Relaxed structures from a DFT study of an ordered monolayer of the phosphonic acid C18H39O3P (R-PO(OH)2 → RPO3H* + ½ H2, R = octadecyl) on bare Pt(111)

They can include metastable forms, forms that only their symmetry keeps from distorting, and reference structures, such as a clean host or a free molecule. Many lattices were held, and may come from another functional. Learned potentials proposed many of the starting structures, and made any amorphous part.

A slab (18 C, 38 H, 3 O, 1 P and 12 Pt atoms), relaxed in rev-vdW-DF2 with the first 6 atoms held:
72
Lattice="-4.1634 2.4037 0 0 -4.8075 0 0 0 54" pbc="T T F"
Pt 0 -3.205 1
Pt -1.388 -0.801 1
Pt -2.776 1.603 1
Pt -2.776 -1.603 3.266
Pt 0 -1.603 3.266
Pt -1.388 0.801 3.266
Pt -0.017 -4.494 5.555
Pt -1.372 -2.087 5.554
Pt -2.78 0.315 5.608
Pt -2.773 -2.264 7.859
Pt -4.147 0.135 7.936
Pt -1.386 0.137 7.917
O -1.223 0.117 10.049
O -0.113 -2.339 10.143
H -3.326 1.454 10.542
P -1.142 -3.317 10.721
O -2.607 -2.661 10.703
C -0.741 -3.585 12.461
H -3.89 -1.611 12.471
H -1.878 -0.612 12.555
H -0.691 -2.599 12.956
C -1.735 0.296 13.167
H -2.725 0.788 13.22
H -0.285 -0.584 14.508
C -1.273 -0.086 14.573
H -2.418 -1.915 14.711
H -1.106 -3.977 15.172
C -2.244 -1.002 15.312
H -3.23 -0.503 15.392
H -0.771 -1.892 16.622
C -1.756 -1.394 16.706
H -2.901 1.586 16.856
H -1.579 -0.48 17.305
C -2.719 -2.31 17.457
H -3.702 -1.808 17.547
H -1.237 -3.205 18.755
C -2.222 -2.706 18.846
H -3.362 0.271 18.998
H -2.04 -1.794 19.447
C -3.181 1.184 19.598
H -0.002 -0.721 19.691
H -1.696 0.291 20.895
C -2.681 0.79 20.988
H -3.824 -1.039 21.146
H -2.499 -3.105 21.586
C -3.639 -0.126 21.744
H -0.459 -2.03 21.838
H -2.151 -1.018 23.038
C -3.136 -0.52 23.132
H -0.11 0.052 23.3
H -2.954 0.395 23.729
C -4.091 -1.434 23.893
H -0.913 -3.34 23.986
H -2.597 -2.313 25.187
C -3.582 -1.817 25.282
H -0.549 -1.247 25.476
H -3.398 -0.897 25.87
C -0.367 -0.323 26.058
H -1.352 0.173 26.153
H -3.026 1.215 27.347
C -4.008 1.716 27.446
H -0.983 -2.514 27.676
H -3.815 -2.165 28.019
C -0.786 -1.584 28.245
H -1.768 -1.083 28.349
H -3.44 -0.052 29.518
C -0.248 -1.939 29.631
H -1.43 -3.749 29.915
H -0.033 -1.009 30.186
C -1.198 -2.812 30.446
H -2.153 -2.292 30.628
H -0.769 -3.077 31.425

A slab (18 C, 38 H, 3 O, 1 P and 12 Pt atoms), relaxed in rev-vdW-DF2 with the first 6 atoms held:
72
Lattice="-4.1634 2.4037 0 0 -4.8075 0 0 0 54" pbc="T T F"
Pt 0 -3.205 1
Pt -1.388 -0.801 1
Pt -2.776 1.603 1
Pt -2.776 -1.603 3.266
Pt 0 -1.603 3.266
Pt -1.388 0.801 3.266
Pt -1.352 -2.407 5.529
Pt -2.749 -0.027 5.544
Pt -4.151 -2.406 5.567
Pt -2.684 -3.245 7.785
Pt -4.062 -0.851 7.868
Pt -1.289 -0.84 7.879
O -4.019 -0.688 9.993
O -1.337 -0.956 10.08
H -2.059 0.563 10.491
O -2.294 -3.28 10.683
P -1.001 -2.333 10.668
C -0.557 -2.097 12.402
H -3.844 0.974 12.398
H -3.695 -1.591 12.512
H -1.386 -1.558 12.895
C -0.246 -3.412 13.12
H -1.165 -4.026 13.182
C -3.844 -0.788 14.523
H -2.922 -0.178 14.453
H -2.832 -2.693 14.655
H -0.392 -2.59 15.122
C -3.533 -2.087 15.261
H -0.295 -0.288 15.342
H -2.021 -1.264 16.571
C -2.945 -1.87 16.654
H -1.928 1.034 16.788
H -3.646 -1.265 17.259
C -2.629 -3.167 17.393
H -3.553 1.035 17.478
H -1.114 -2.342 18.698
C -2.039 -2.944 18.784
H -1.03 -0.043 18.931
H -2.739 -2.332 19.386
C -1.729 0.571 19.532
H -2.655 -0.031 19.621
H -0.214 -3.404 20.833
C -1.139 -4.007 20.923
H -0.128 -1.105 21.077
H -1.839 -3.394 21.522
C -0.826 -0.489 21.676
H -1.752 -1.09 21.77
H -3.475 -2.048 22.969
C -0.234 -0.25 23.064
H -3.379 0.254 23.233
H -0.935 0.366 23.66
C -4.078 0.872 23.828
H -0.838 -2.136 23.93
H -2.564 -3.07 25.107
C -3.483 1.129 25.212
H -2.455 -0.766 25.401
H -0.022 -0.657 25.803
C -3.157 -0.144 25.989
H -4.077 -0.751 26.097
H -1.642 0.731 27.261
C -2.565 0.129 27.37
H -1.543 -1.766 27.598
H -3.266 0.76 27.949
C -2.25 -1.134 28.169
H -3.173 -1.736 28.276
H -0.738 -0.259 29.437
C -1.671 -0.842 29.553
H -0.691 -2.767 29.85
H -2.368 -0.187 30.106
C -1.392 -2.097 30.374
H -2.319 -2.665 30.555
H -0.954 -1.852 31.355

A slab (18 C, 38 H, 3 O, 1 P and 12 Pt atoms), relaxed in rev-vdW-DF2 with the first 6 atoms held:
72
Lattice="-4.1634 2.4037 0 0 -4.8075 0 0 0 54" pbc="T T F"
Pt 0 -3.205 1
Pt -1.388 -0.801 1
Pt -2.776 1.603 1
Pt -2.776 -1.603 3.266
Pt 0 -1.603 3.266
Pt -1.388 0.801 3.266
Pt -1.656 -2.561 5.607
Pt -3.037 -0.171 5.554
Pt -0.279 -0.144 5.553
Pt -0.813 -3.667 7.928
Pt -2.197 -1.275 7.924
Pt -3.588 1.127 7.857
O -0.706 -3.737 10.119
O -2.276 -1.117 10.073
H -2.394 1.194 10.51
P -3.516 -1.742 10.714
O -3.353 1.467 10.677
C -3.548 -1.283 12.461
H -3.531 -0.18 12.476
H -1.521 -3.92 12.692
H -2.606 -1.64 12.915
C -0.6 -4.212 13.228
H -0.589 -0.511 13.238
H -0.612 -2.567 14.627
C -0.658 -3.673 14.658
H -2.806 1.017 14.832
H -3.922 -1.592 15.218
C -1.914 0.713 15.414
H -1.956 -0.392 15.475
C -2.003 -3.501 16.819
H -1.944 -2.397 16.751
H -4.157 1.226 16.972
H -1.12 -3.812 17.409
H -3.333 -0.183 17.646
C -3.275 0.921 17.568
H -3.308 -2.169 18.882
C -3.37 1.536 18.963
H -1.361 -0.944 19.111
H -2.489 1.23 19.561
C -0.481 -1.245 19.712
H -0.541 -2.348 19.798
H -0.515 -4.326 21.015
C -0.578 -0.621 21.103
H -2.734 -0.69 21.25
H -3.863 1.48 21.704
H -1.918 -2.095 21.941
C -1.855 -0.993 21.851
H -1.888 0.737 23.149
C -1.949 -0.365 23.241
H -4.104 -0.433 23.404
H -1.066 -0.664 23.839
C -3.22 -0.734 23.999
H -3.283 -1.836 24.093
H -3.236 1.001 25.29
C -3.3 -0.101 25.387
H -1.292 -2.568 25.569
H -2.414 -0.401 25.978
C -0.403 -2.867 26.158
H -0.466 -3.968 26.258
H -0.413 -1.125 27.44
C -0.468 -2.226 27.543
H -2.619 -2.302 27.764
H -3.734 -0.113 28.122
C -1.718 -2.593 28.338
H -1.773 -3.694 28.443
H -1.731 -0.847 29.607
C -1.764 -1.947 29.722
H -3.922 -2.07 30.002
H -0.85 -2.219 30.28
C -2.995 -2.337 30.535
H -3.021 1.383 30.716
H -3.013 -1.833 31.514

A slab (18 C, 38 H, 3 O, 1 P and 12 Pt atoms), relaxed in rev-vdW-DF2 with the first 6 atoms held:
72
Lattice="-4.1634 2.4037 0 0 -4.8075 0 0 0 54" pbc="T T F"
Pt 0 -3.205 1
Pt -1.388 -0.801 1
Pt -2.776 1.603 1
Pt -2.776 -1.603 3.266
Pt 0 -1.603 3.266
Pt -1.388 0.801 3.266
Pt -1.674 -2.587 5.557
Pt -3.08 -0.156 5.554
Pt -0.294 -0.171 5.607
Pt -0.842 -3.69 7.921
Pt -2.232 -1.286 7.861
Pt -3.622 1.13 7.927
O -0.915 -3.556 10.077
O -3.51 1.036 10.132
H -1.031 -1.268 10.487
O -1.997 -0.993 10.6
P -2.153 0.606 10.699
C -2.15 0.946 12.472
H -2.193 -2.768 12.61
H -3.393 -0.791 12.807
H -1.161 0.607 12.83
H -0.061 -1.662 13.084
C -3.262 0.219 13.237
C -2.954 0.084 14.729
H -1.968 -0.409 14.839
H -4.153 -1.689 14.975
H -2.842 1.086 15.189
H -0.805 -2.608 15.478
C -3.992 -0.727 15.498
H -2.598 -1.517 16.944
C -3.586 -1.014 16.943
H -0.594 -0.414 17.123
H -3.439 -0.062 17.488
C -0.421 -4.291 17.698
H -1.401 -3.777 17.743
H -3.142 -2.75 19.057
C -4.129 -2.249 19.111
H -1.118 -1.666 19.258
H -3.964 -1.324 19.696
C -0.943 -0.75 19.855
H -1.927 -0.246 19.927
H -3.647 0.762 21.178
C -0.469 -1.141 21.254
H -1.617 -2.966 21.392
H -0.295 -0.227 21.853
C -1.44 -2.055 21.995
H -2.424 -1.553 22.077
H -4.134 -0.55 23.305
C -0.956 -2.454 23.388
H -2.102 0.525 23.529
H -0.78 -1.543 23.991
C -1.921 -3.372 24.133
H -2.905 -2.872 24.224
H -0.441 -4.272 25.43
C -1.426 -3.773 25.521
H -2.566 -0.797 25.68
H -1.243 -2.862 26.123
C -2.383 0.117 26.277
H -3.367 0.616 26.372
H -0.892 -0.775 27.566
C -1.874 -0.27 27.664
H -3.02 -2.096 27.863
H -1.68 0.647 28.252
C -2.824 -1.174 28.444
H -3.805 -0.67 28.546
H -1.328 -2.067 29.72
C -2.298 -1.547 29.83
H -3.485 1.451 30.093
H -2.082 -0.624 30.397
C -3.259 -2.422 30.63
H -0.052 -4.305 30.802
H -2.842 -2.689 31.613

A slab (36 C, 76 H, 6 O, 2 P and 28 Pt atoms), relaxed in rev-vdW-DF2 with the first 14 atoms held:
148
Lattice="-9.7146 -2.4037 0 0 -4.8075 0 0 0 54" pbc="T T F"
Pt -6.939 -5.609 1
Pt -4.163 -5.609 1
Pt -8.327 -3.205 1
Pt -5.551 -3.205 1
Pt -2.776 -3.205 1
Pt 0 -3.205 1
Pt -1.388 -0.801 1
Pt -8.327 -6.41 3.266
Pt -6.939 -4.006 3.266
Pt -4.163 -4.006 3.266
Pt -1.388 -4.006 3.266
Pt -5.551 -1.603 3.266
Pt -2.776 -1.603 3.266
Pt 0 -1.603 3.266
Pt -9.703 -6.959 5.532
Pt -1.398 -2.156 5.537
Pt -8.306 -4.554 5.564
Pt -5.566 -4.561 5.624
Pt -2.815 -4.559 5.551
Pt -6.949 -2.154 5.564
Pt -4.152 -2.151 5.571
Pt -1.395 -4.924 7.818
Pt -0.032 -2.486 7.838
Pt -4.161 -4.887 7.948
Pt -8.344 -2.484 7.869
Pt -5.549 -2.495 7.871
Pt -2.76 -2.511 7.928
Pt -6.925 -4.894 7.955
O -8.495 -2.449 9.954
O -7.106 -5.046 10.094
O -4.137 -4.908 10.142
O -2.444 -2.945 10.301
O -9.601 -4.981 10.504
H -0.831 -2.948 10.512
P -8.28 -5.882 10.61
H -4.628 -1.608 10.591
O -4.905 -2.555 10.834
P -3.708 -3.608 10.857
H -9.342 -3.166 12.171
C -8.029 -6.268 12.35
H -7.07 -2.009 12.389
H -2.631 -4.785 12.612
C -3.472 -4.067 12.597
H -5.027 -5.57 12.685
H -7.913 -5.333 12.924
H -0.399 -4.143 12.875
C -9.177 -2.33 12.873
H -3.139 -3.158 13.135
H -5.555 -3.97 13.21
C -4.712 -4.684 13.263
H -0.438 -2.235 14.004
H -7.968 -3.432 14.289
C -8.929 -2.88 14.274
C -4.468 -5.1 14.72
H -5.818 -1.977 14.691
C -0.342 -1.4 14.724
H -1.302 -0.85 14.674
H -3.557 -0.92 14.771
H -8.81 -6.858 14.997
H -6.567 -5.283 15.242
C -5.64 -5.886 15.316
H -4.257 -4.205 15.339
H -1.334 -3.749 15.847
C -0.159 -1.954 16.133
H -8.903 -4.889 16.2
H -2.255 -2.367 16.447
C -1.286 -2.894 16.55
H -6.66 -3.296 16.636
C -5.438 -1.516 16.77
H -4.48 -2.067 16.858
H -0.091 -1.116 16.853
H -7.537 -6.671 17.18
C -6.575 -2.403 17.287
H -5.333 -5.432 17.419
H -2.307 -5.219 17.703
C -1.146 -3.411 17.978
H -0.173 -3.931 18.088
H -3.247 -3.833 18.262
C -2.275 -4.351 18.391
H -7.592 -4.664 18.54
C -6.417 -2.857 18.741
H -1.105 -2.554 18.677
H -5.447 -3.379 18.861
H -8.519 -3.259 19.071
C -7.548 -3.779 19.204
H -6.364 -1.971 19.403
H -3.306 -1.849 19.573
C -2.152 -4.842 19.831
H -1.178 -0.547 19.961
H -4.253 -5.267 20.111
C -3.281 -0.972 20.25
H -8.586 -6.057 20.423
H -2.123 -3.971 20.515
C -7.425 -4.242 20.657
H -6.454 -4.757 20.798
H -9.53 -4.66 20.946
C -8.559 -5.174 21.092
H -7.395 -3.36 21.326
H -4.319 -3.26 21.459
C -3.161 -1.445 21.697
H -2.189 -1.959 21.836
H -5.264 -1.862 21.979
C -4.293 -2.376 22.126
H -9.609 -2.65 22.298
H -3.131 -5.374 22.37
C -8.451 -5.642 22.544
H -7.48 -6.154 22.694
H -0.843 -3.66 22.823
C -9.585 -6.576 22.97
H -8.429 -4.761 23.214
H -5.34 -4.649 23.349
C -4.179 -2.835 23.578
H -3.207 -3.347 23.725
H -6.282 -3.249 23.865
C -5.312 -3.763 24.013
H -4.151 -1.95 24.243
H -0.921 -1.65 24.187
C -9.476 -7.045 24.421
H -8.505 -2.751 24.568
H -1.867 -5.061 24.706
C -0.895 -0.766 24.853
H -9.451 -6.164 25.091
H -6.366 -6.025 25.25
C -5.194 -4.216 25.466
H -4.224 -4.733 25.609
H -7.298 -4.619 25.771
C -6.328 -5.137 25.912
H -5.158 -3.329 26.126
H -1.952 -3.036 26.096
C -0.782 -1.224 26.308
H -9.528 -4.145 26.453
H -2.887 -1.629 26.607
C -1.917 -2.145 26.753
H -0.749 -0.337 26.969
H -7.415 -2.594 27.157
C -6.207 -5.595 27.366
H -5.241 -1.31 27.5
H -8.321 -5.984 27.725
C -7.353 -6.507 27.8
H -6.163 -4.709 28.027
H -3.031 -4.387 28.016
C -1.8 -2.594 28.211
H -0.84 -3.127 28.35
H -3.918 -2.96 28.593
C -2.954 -3.492 28.656
H -7.237 -2.039 28.841
H -1.748 -1.703 28.863
H -2.828 -3.832 29.696

A slab (36 C, 76 H, 6 O, 2 P and 28 Pt atoms), relaxed in rev-vdW-DF2 with the first 14 atoms held:
148
Lattice="-9.7146 -2.4037 0 0 -4.8075 0 0 0 54" pbc="T T F"
Pt -6.939 -5.609 1
Pt -4.163 -5.609 1
Pt -8.327 -3.205 1
Pt -5.551 -3.205 1
Pt -2.776 -3.205 1
Pt 0 -3.205 1
Pt -1.388 -0.801 1
Pt -8.327 -6.41 3.266
Pt -6.939 -4.006 3.266
Pt -4.163 -4.006 3.266
Pt -1.388 -4.006 3.266
Pt -5.551 -1.603 3.266
Pt -2.776 -1.603 3.266
Pt 0 -1.603 3.266
Pt -2.763 -4.825 5.514
Pt -6.938 -2.405 5.542
Pt -4.166 -2.416 5.496
Pt -1.367 -2.396 5.539
Pt -8.324 -4.833 5.566
Pt -5.572 -4.798 5.557
Pt -0.016 -4.798 5.596
Pt -4.148 -5.64 7.773
Pt -5.516 -3.252 7.842
Pt -8.327 -3.228 7.808
Pt -2.782 -3.235 7.774
Pt -6.943 -5.636 7.89
Pt -0.004 -3.239 7.911
Pt -1.417 -0.834 7.909
O -5.215 -2.99 9.926
O -9.644 -5.4 10.021
O -6.833 -5.744 10.061
O -1.634 -1.024 10.131
H -2.042 -4.31 10.678
H -7.323 -4.178 10.678
P -6.297 -2.232 10.706
P -1.088 -2.322 10.773
O -2.269 -3.371 10.982
O -7.494 -3.245 11.02
H -4.776 -5.822 11.989
H -9.439 -3.509 12.241
C -5.571 -1.729 12.273
H -4.363 -3.509 12.433
C -0.485 -1.883 12.417
H -8.959 -6.061 12.53
H -6.329 -5.968 12.842
H -1.321 -1.416 12.97
C -4.99 -2.884 13.092
C -9.595 -5.46 13.205
H -5.808 -3.524 13.473
H -0.687 -3.728 13.554
H -3.335 -1.734 13.846
H -7.935 -4.346 14.011
C -4.139 -2.377 14.255
C -8.757 -4.982 14.395
H -2.946 -4.171 14.416
H -7.621 -2.011 14.581
H -4.744 -1.722 14.911
H -9.366 -4.322 15.044
C -3.512 -3.493 15.086
C -8.17 -6.116 15.238
H -4.308 -4.112 15.544
H -8.99 -6.708 15.689
H -1.777 -2.371 15.71
H -6.411 -5.038 15.873
C -2.586 -2.965 16.179
C -7.232 -5.619 16.34
H -1.429 -4.781 16.408
H -6.11 -2.652 16.56
H -3.142 -2.257 16.823
H -7.769 -4.9 16.989
C -1.968 -4.056 17.05
C -6.632 -1.92 17.207
H -2.772 -4.635 17.545
H -0.214 -2.927 17.61
H -7.445 -2.485 17.703
H -4.85 -5.638 17.755
C -1.019 -3.501 18.109
C -5.66 -6.2 18.263
H -9.579 -2.91 18.377
H -4.522 -3.22 18.512
H -1.56 -2.769 18.739
H -6.177 -5.458 18.904
C -0.397 -4.57 19.003
C -5.042 -2.477 19.147
H -8.353 -5.83 19.524
H -1.198 -0.327 19.52
H -5.846 -3.035 19.665
H -3.259 -1.367 19.655
C -9.153 -6.395 20.042
C -4.064 -1.919 20.181
H -7.989 -3.39 20.338
H -2.916 -3.734 20.467
H -9.69 -5.651 20.66
H -4.58 -1.163 20.807
C -8.52 -2.636 20.953
C -3.439 -2.98 21.087
H -6.763 -6.283 21.44
H -9.316 -3.194 21.485
H -4.239 -3.531 21.618
H -1.66 -1.852 21.569
C -7.558 -2.033 21.974
C -2.462 -2.395 22.107
H -6.383 -3.823 22.302
H -1.305 -4.199 22.429
H -8.095 -6.085 22.579
H -2.981 -1.629 22.716
C -6.918 -3.061 22.903
C -1.833 -3.436 23.033
H -7.711 -3.613 23.445
H -5.163 -1.885 23.369
H -0.061 -2.286 23.498
H -2.631 -3.98 23.574
C -5.958 -2.434 23.912
C -0.861 -2.826 24.044
H -4.775 -4.212 24.278
H -9.399 -7.015 24.398
H -6.499 -1.669 24.501
H -1.387 -2.054 24.64
C -5.319 -3.444 24.862
C -0.227 -3.847 24.988
H -3.573 -2.254 25.328
H -6.115 -3.991 25.406
H -8.194 -5.066 25.456
H -1.024 -4.394 25.528
C -4.372 -2.797 25.872
C -8.989 -5.615 26
H -3.191 -4.568 26.273
H -7.763 -2.553 26.384
H -4.922 -2.025 26.444
H -9.533 -4.847 26.583
C -3.738 -3.791 26.843
C -8.345 -6.614 26.96
H -1.994 -2.602 27.299
H -4.536 -4.331 27.39
H -6.649 -5.376 27.467
H -9.136 -2.378 27.482
C -2.793 -3.134 27.849
C -7.437 -5.948 27.994
H -1.621 -4.921 28.288
H -6.19 -2.88 28.423
H -3.344 -2.356 28.408
H -8.022 -5.199 28.56
C -2.172 -4.131 28.826
C -6.793 -2.131 28.962
H -2.948 -4.627 29.431
H -1.468 -3.64 29.518
H -7.561 -2.678 29.535
H -6.133 -1.625 29.684

A slab (36 C, 76 H, 6 O, 2 P and 28 Pt atoms), relaxed in rev-vdW-DF2 with the first 14 atoms held:
148
Lattice="-9.7146 -2.4037 0 0 -4.8075 0 0 0 54" pbc="T T F"
Pt -6.939 -5.609 1
Pt -4.163 -5.609 1
Pt -8.327 -3.205 1
Pt -5.551 -3.205 1
Pt -2.776 -3.205 1
Pt 0 -3.205 1
Pt -1.388 -0.801 1
Pt -8.327 -6.41 3.266
Pt -6.939 -4.006 3.266
Pt -4.163 -4.006 3.266
Pt -1.388 -4.006 3.266
Pt -5.551 -1.603 3.266
Pt -2.776 -1.603 3.266
Pt 0 -1.603 3.266
Pt -8.322 -4.436 5.535
Pt -5.553 -4.428 5.547
Pt -9.704 -6.841 5.592
Pt -2.745 -4.432 5.577
Pt -6.934 -2.029 5.583
Pt -4.172 -2.03 5.619
Pt -1.424 -2.034 5.563
Pt -9.708 -4.637 7.842
Pt -6.916 -4.604 7.865
Pt -4.16 -4.599 7.887
Pt -1.403 -4.631 7.943
Pt -8.356 -2.225 7.911
Pt -5.514 -2.184 7.942
Pt -2.78 -2.2 7.968
O -8.248 -2.313 10.148
O -5.646 -2.049 10.109
O -1.268 -4.803 10.165
O -2.783 -2.114 10.154
O -7.127 -4.803 10.256
H -8.035 -4.41 10.386
P -6.996 -6.389 10.628
H -0.576 -3.302 10.561
O -0.306 -2.339 10.738
P -1.608 -1.365 10.772
H -5.615 -4.639 12.276
C -6.956 -6.34 12.428
C -1.91 -1.07 12.535
H -2.69 -5.096 12.576
H -7.916 -5.883 12.733
H -0.119 -4.668 12.714
H -6.946 -2.564 12.822
C -5.775 -5.506 12.943
H -4.852 -1.301 12.878
H -2.341 -1.992 12.967
C -0.653 -0.629 13.303
H -9.672 -3.89 13.388
H -4.766 -3.247 14.141
C -5.997 -5.007 14.369
H -6.96 -4.458 14.414
H -1.604 -3.975 14.579
C -0.961 -4.87 14.695
H -8.766 -6.268 14.843
H -3.916 -4.637 14.825
C -4.878 -4.09 14.852
H -6.105 -5.864 15.062
H -1.557 -0.794 15.276
C -9.421 -6.888 15.485
H -8.837 -2.993 15.724
H -3.924 -1.753 16.025
C -5.109 -3.547 16.259
H -6.083 -3.019 16.296
H -0.572 -2.793 16.511
H -3.028 -3.133 16.67
C -4.001 -2.607 16.725
C -0.003 -3.708 16.771
H -7.772 -5.167 16.871
H -5.197 -4.392 16.969
H -0.668 -4.305 17.426
C -8.46 -5.709 17.548
H -7.916 -6.62 17.869
H -3.033 -5.09 17.934
C -4.209 -2.087 18.145
H -5.183 -1.562 18.208
H -9.3 -3.925 18.437
H -2.121 -1.677 18.526
C -3.095 -1.156 18.614
C -8.753 -4.831 18.768
H -6.805 -3.888 18.84
H -4.284 -2.946 18.84
H -9.438 -5.365 19.455
C -7.497 -4.405 19.533
H -6.957 -5.306 19.885
H -2.108 -3.672 19.866
C -3.281 -5.481 20.05
H -4.255 -4.958 20.14
H -1.189 -5.077 20.424
H -8.337 -2.593 20.368
C -2.163 -4.558 20.529
C -7.792 -3.49 20.724
H -3.346 -1.551 20.723
H -5.847 -2.539 20.784
H -8.481 -4.005 21.422
C -6.539 -3.049 21.483
H -5.996 -3.944 21.848
H -1.162 -2.294 21.804
C -2.341 -4.102 21.976
H -3.315 -3.583 22.08
H -7.385 -6.037 22.295
H -0.249 -3.703 22.363
C -1.223 -3.183 22.464
H -2.399 -4.99 22.635
H -4.899 -5.97 22.723
C -6.84 -2.122 22.663
H -7.531 -2.631 23.363
C -5.591 -1.672 23.423
H -5.046 -2.562 23.795
H -0.227 -0.922 23.757
C -1.408 -2.73 23.911
H -2.382 -2.209 24.01
H -6.449 -4.659 24.221
H -9.032 -4.739 24.31
C -0.291 -1.815 24.411
C -5.902 -5.547 24.595
H -1.474 -3.62 24.567
H -3.965 -4.581 24.66
H -6.594 -6.056 25.295
C -4.658 -5.09 25.358
H -9.005 -6.78 25.72
H -4.112 -1.169 25.734
C -0.48 -1.371 25.861
H -1.452 -0.847 25.959
H -5.513 -3.266 26.154
H -8.104 -3.391 26.269
C -9.076 -2.867 26.37
C -4.973 -4.158 26.529
H -0.552 -2.265 26.51
H -3.039 -3.187 26.617
H -5.672 -4.665 27.223
C -3.732 -3.711 27.304
H -8.04 -5.43 27.69
H -3.185 -4.604 27.664
C -9.264 -2.423 27.821
H -0.516 -4.297 27.915
H -4.587 -1.907 28.134
C -8.13 -6.334 28.316
H -7.164 -2.056 28.276
H -9.342 -3.317 28.468
C -4.049 -2.804 28.493
H -2.097 -1.837 28.617
H -4.749 -3.328 29.172
C -2.801 -2.38 29.268
H -8.291 -6.007 29.356
H -2.27 -3.258 29.672
H -3.051 -1.722 30.115

A slab (36 C, 76 H, 6 O, 2 P and 28 Pt atoms), relaxed in rev-vdW-DF2 with the first 14 atoms held:
148
Lattice="-9.7146 -2.4037 0 0 -4.8075 0 0 0 54" pbc="T T F"
Pt -6.939 -5.609 1
Pt -4.163 -5.609 1
Pt -8.327 -3.205 1
Pt -5.551 -3.205 1
Pt -2.776 -3.205 1
Pt 0 -3.205 1
Pt -1.388 -0.801 1
Pt -8.327 -6.41 3.266
Pt -6.939 -4.006 3.266
Pt -4.163 -4.006 3.266
Pt -1.388 -4.006 3.266
Pt -5.551 -1.603 3.266
Pt -2.776 -1.603 3.266
Pt 0 -1.603 3.266
Pt -5.54 -4.513 5.532
Pt -4.178 -2.108 5.543
Pt -8.349 -4.5 5.552
Pt -2.748 -4.506 5.601
Pt -0.003 -4.493 5.596
Pt -6.942 -2.106 5.583
Pt -1.369 -2.095 5.562
Pt -6.933 -4.775 7.846
Pt -4.168 -4.784 7.889
Pt -8.288 -2.362 7.896
Pt -5.542 -2.361 7.915
Pt -2.792 -2.378 7.86
Pt -0.009 -2.354 7.897
Pt -1.445 -4.761 7.971
O -9.676 -4.697 10.005
O -5.324 -2.45 10.122
O -1.298 -4.883 10.151
O -8.413 -2.522 10.15
O -4.635 -4.845 10.355
H -4.985 -3.869 10.391
H -7.925 -6.524 10.642
P -0.06 -0.869 10.583
P -5.505 -6.009 11.02
O -6.948 -5.598 11.251
H -3.697 -2.087 12.264
H -8.841 -4.242 12.438
C -9.655 -3.499 12.364
H -8.763 -6.333 12.615
C -4.626 -1.566 12.562
H -0.865 -1.597 12.696
H -3.719 -4.428 12.761
H -5.241 -2.281 13.138
C -9.305 -7.078 13.217
C -4.279 -5.135 13.398
H -0.51 -4.18 13.578
H -5.207 -4.622 13.715
H -7.537 -3.224 13.973
H -2.539 -1.241 14.282
C -8.404 -2.672 14.387
H -7.389 -5.582 14.541
C -3.431 -5.485 14.621
H -2.468 -3.553 14.744
H -8.93 -3.392 15.044
C -7.886 -6.307 15.214
H -3.989 -1.366 15.282
C -2.965 -4.271 15.424
H -8.733 -5.765 15.677
H -3.841 -3.738 15.843
H -6.065 -2.488 15.819
H -1.138 -0.378 16.116
C -6.905 -1.944 16.297
H -5.855 -4.87 16.478
C -2.004 -4.648 16.55
H -1.018 -2.724 16.694
H -7.396 -2.683 16.96
C -6.348 -5.608 17.14
H -2.496 -5.372 17.226
C -1.49 -3.466 17.369
H -7.184 -5.067 17.626
H -4.519 -1.801 17.71
H -2.344 -2.942 17.843
H -9.356 -6.817 17.961
C -5.359 -6.079 18.203
H -4.319 -4.195 18.427
C -0.49 -3.891 18.444
H -9.191 -4.389 18.642
H -5.847 -2.027 18.85
C -4.806 -4.951 19.072
H -0.965 -4.641 19.105
C -9.665 -5.147 19.296
H -5.645 -4.427 19.57
H -2.973 -1.149 19.621
H -7.821 -6.134 19.843
H -0.793 -2.227 19.796
C -3.813 -5.437 20.125
C -8.663 -5.619 20.348
H -2.774 -3.555 20.373
H -7.629 -3.731 20.603
H -4.297 -1.396 20.761
H -9.142 -6.386 20.987
C -3.257 -4.322 21.008
C -8.11 -4.504 21.233
H -4.093 -3.807 21.52
H -1.419 -0.525 21.53
H -8.948 -3.994 21.749
H -6.277 -5.526 21.757
C -2.256 -4.823 22.047
C -7.113 -5.012 22.273
H -1.217 -2.944 22.318
H -6.06 -3.139 22.561
H -2.735 -0.792 22.675
H -7.6 -5.785 22.897
C -1.697 -3.72 22.944
C -6.548 -3.919 23.179
H -9.571 -7.142 23.445
H -2.532 -3.213 23.467
H -4.724 -4.964 23.688
H -7.382 -3.409 23.702
C -0.693 -4.237 23.973
C -5.557 -4.453 24.21
H -9.357 -4.771 24.278
H -4.49 -2.593 24.533
H -1.171 -5.023 24.589
H -6.051 -5.233 24.82
C -0.131 -3.151 24.889
C -4.988 -3.378 25.136
H -8.018 -6.596 25.388
H -0.966 -2.647 25.415
H -3.174 -4.443 25.638
H -5.82 -2.87 25.661
C -8.854 -6.096 25.916
C -4.007 -3.937 26.165
H -7.756 -4.262 26.269
H -9.345 -6.889 26.514
H -2.929 -2.093 26.527
H -4.51 -4.726 26.757
C -8.29 -5.033 26.858
C -3.436 -2.884 27.114
H -6.517 -6.136 27.405
H -9.124 -4.506 27.36
H -1.633 -3.967 27.602
H -4.265 -2.378 27.646
C -7.35 -5.614 27.914
C -2.461 -3.466 28.137
H -6.228 -3.788 28.326
H -7.888 -6.391 28.487
H -1.378 -1.616 28.547
H -2.973 -4.259 28.712
C -6.787 -4.565 28.872
C -1.897 -2.419 29.096
H -7.596 -4.062 29.427
H -6.104 -5.015 29.61
H -2.702 -1.948 29.685
H -1.179 -2.862 29.805
